First-principles data

crystal, symmetry, theory, formation enthalpy [eV atom⁻¹]
tetragonal BaCu₂Te₂, "I4/mmm, No. 139", LDA, -0.69
hexagonal CsSrCO₃F, "P6̄m2, No. 187", PBEsol+D3(BJ), -2.53
trigonal RbKAg₂Se₂, "P3̄m1, No. 164", PBEsol, -0.66
CsLaSe2, P-3m1, r2SCAN, -2.06
monoclinic RbSbO₂, "C2/c, No. 15", MACE-MPA-0+D3(BJ) (machine-learned potential), -1.72
trigonal CdSbP, "P3m1, No. 156", rVV10, 0.11
hexagonal CeSH, "P6₃/mmc, No. 194", LDA, -1.59
SrCa3S4, R-3m, LAK, -2.47
monoclinic TaCdI₄, "C2/m, No. 12", r²SCAN+D3(BJ), -0.53
cubic Rb₂SeCl₆, "Fm3̄m, No. 225", PBEsol, -1.23
triclinic Hg₃GeS₄, "P1, No. 1", r²SCAN+D3(BJ), -0.33
Heusler NbNi₂Sn, -, rMS-RPBEl, -0.26
Zr2O, P-3m1, RPA@r²SCAN, -1.89
tetragonal TaSiP, "P4/nmm, No. 129", SG4, -0.77
rhombohedral MgCdZnSe₃, "R3m, No. 160", PBEsol, -0.80
LaPtIrGe2, I-4m2, HSE06, -0.93